DFT results

Within LAK on r²SCAN geometries, an O atom (bonded to 1 In and 2 Ga; 3.45 Å from the defect) at interstitial H (charge +1; as a hydroxyl; nearest metals In at 2.5 Å, Ga at 2.7 Å, In at 2.7 Å, In at 2.8 Å and Ga at 2.9 Å) in amorphous In-Ga oxide (In:Ga = 1:1) (remark: such values missed their lab check; a learned potential made the glass) is found to have a quadrupole coupling C_Q of ¹⁷O of 4.22 MHz. An O atom (bonded to 2 In and 1 Zn at 1.95 to 2.06 Å) in non-crystalline In-Zn oxide of metal composition In:Zn = 1:5 (undefected host, quenched structure no. 3) was studied in DFT-r2SCAN (remark: such values missed their lab check; a learned potential made the glass), where its quadrupole coupling C_Q of ¹⁷O equals 5.36 MHz and its field-gradient asymmetry η equals 0.71. Within DFT-r2SCAN, an O atom (bonded to 2 Ga and 1 Zn; 2.73 Å from the defect) at interstitial H (charge -1; as H on metal; nearest metals Zn at 1.7 Å, Zn at 1.8 Å, Ga at 3.0 Å, Ga at 3.1 Å and Ga at 3.1 Å) in non-crystalline Ga-Zn oxide of metal composition Ga:Zn = 1:1 (remark: such values missed their lab check; a learned potential made the glass; usually not the lowest form at this charge) is found to have a quadrupole coupling C_Q of ¹⁷O of -4.68 MHz and a field-gradient asymmetry η of 0.82. An O atom (bonded to 3 Ga; 3.98 Å from the defect) at an O vacancy holding two H (charge 0; as two H on metals; the missing O was bonded to 3 Ga; nearest metals Ga at 1.8 Å, Ga at 1.9 Å, Ga at 2.0 Å, Ga at 2.8 Å and Ga at 3.2 Å) in amorphous-phase Ga₂O₃ was studied in DFT-r2SCAN (remark: such values missed their lab check; a learned potential made the glass), where its quadrupole coupling C_Q of ¹⁷O equals 4.43 MHz and its field-gradient asymmetry η equals 0.86. Within HSE06 on r²SCAN geometries, an O atom (bonded to 3 In; 2.65 Å from the defect) at an O vacancy with one H 2.3 Å away (charge -1; as H on metal; the missing O was bonded to 1 In and 2 Zn; the metals nearest to the vacant site are Zn at 1.5 Å, Zn at 1.6 Å, In at 1.8 Å, In at 3.0 Å and In at 3.7 Å) in non-crystalline In-Zn oxide of metal composition In:Zn = 5:1 (remark: such values missed their lab check; a learned potential made the glass; it may ionize in a larger cell; metals trap two of the electrons, and in HSE06 such forms are almost never as stable as charge +1) is found to have a quadrupole coupling C_Q of ¹⁷O of 3.30 MHz. An O atom (bonded to 1 In and 2 Ga; 3.75 Å from the defect) at interstitial H (charge -1; as a hydroxyl; nearest metals Ga at 2.3 Å, Ga at 2.5 Å, Ga at 2.5 Å, Ga at 2.9 Å and In at 3.3 Å) in amorphous mixed oxide of indium, gallium and zinc in the atomic proportions 1:4:1 was studied in HSE06 on r²SCAN geometries (remark: such values missed their lab check; a learned potential made the glass; metals trap two of the electrons, and in HSE06 such forms are almost never as stable as charge +1; includes a lasting rearrangement of the glass), where its quadrupole coupling C_Q of ¹⁷O equals 5.67 MHz. Within DFT-r2SCAN, an O atom (bonded to 2 Ga and 1 Zn; 3.45 Å from the defect) at interstitial H (charge +1; as a hydroxyl; nearest metals Ga at 2.3 Å, Ga at 2.4 Å, Ga at 2.6 Å, Zn at 2.6 Å and Zn at 3.0 Å) in non-crystalline Ga-Zn oxide of metal composition Ga:Zn = 2:1 (remark: such values missed their lab check; a learned potential made the glass; the sign means little, as η is near 1) is found to have a quadrupole coupling C_Q of ¹⁷O of 4.99 MHz and a field-gradient asymmetry η of 0.92. An O atom (bonded to 3 In and 1 Zn; 3.64 Å from the defect) at an O vacancy holding two H (charge +2; as one H on metal and a hydroxyl; the missing O was bonded to 2 In and 1 Zn; nearest metals In at 1.8 Å, Zn at 2.5 Å, Zn at 2.7 Å, In at 2.8 Å and Zn at 3.2 Å) in amorphous In-Ga-Zn oxide (In:Ga:Zn = 2:1:2) was studied in HSE06 on r²SCAN geometries (remark: such values missed their lab check; a learned potential made the glass; the structure isn't a minimum in HSE06; includes a lasting rearrangement of the glass), where its quadrupole coupling C_Q of ¹⁷O equals 1.36 MHz. Within LAK on r²SCAN geometries, an O atom (bonded to 1 Ga and 3 Zn; 3.07 Å from the defect) at interstitial H (charge -1; as H on metal; nearest metals Zn at 1.7 Å, In at 2.0 Å, In at 2.8 Å, Zn at 3.1 Å and Ga at 3.4 Å) in amorphous mixed oxide of indium, gallium and zinc in the atomic proportions 1:1:2 (remark: such values missed their lab check; a learned potential made the glass; usually not the lowest form at this charge) is found to have a quadrupole coupling C_Q of ¹⁷O of 4.49 MHz. Within DFT-r2SCAN, an O atom (bonded to 2 Ga and 1 Zn; 2.61 Å from the defect) at an O vacancy holding one H (charge -1; as H on metal; the missing O was bonded to 2 Ga and 2 Zn; nearest metals Ga at 1.6 Å, Zn at 1.7 Å, Zn at 2.0 Å, Ga at 2.5 Å and Zn at 3.4 Å) in melt-quenched amorphous InGaZnO₄ (quench rate 3 K/ps) (remark: such values missed their lab check; a learned potential made the glass; it may ionize in a larger cell; metals trap two of the electrons, and in HSE06 such forms are almost never as stable as charge +1) is found to have a quadrupole coupling C_Q of ¹⁷O of 3.83 MHz and a field-gradient asymmetry η of 0.14. Within LAK on r²SCAN geometries, an O atom (bonded to 3 In and 1 Ga; 2.95 Å from the defect) at an O vacancy with one H 2.5 Å away (charge -1; as H on metal; the missing O was bonded to 3 In and 1 Ga; the metals nearest to the vacant site are Ga at 1.6 Å, In at 2.1 Å, In at 2.2 Å, In at 2.4 Å and In at 3.6 Å) in amorphous mixed oxide of indium, gallium and zinc in the atomic proportions 10:1:1 (remark: such values missed their lab check; a learned potential made the glass; the structure isn't a minimum in HSE06; metals trap two of the electrons, and in HSE06 such forms are almost never as stable as charge +1) is found to have a quadrupole coupling C_Q of ¹⁷O of -1.92 MHz. Within DFT-r2SCAN, an O atom (bonded to 1 In and 2 Ga at 1.82 to 2.19 Å) in amorphous In-Ga oxide (In:Ga = 1:5) (defect-free, quenched sample 4) (remark: such values missed their lab check; a learned potential made the glass) is found to have a quadrupole coupling C_Q of ¹⁷O of 5.78 MHz and a field-gradient asymmetry η of 0.35.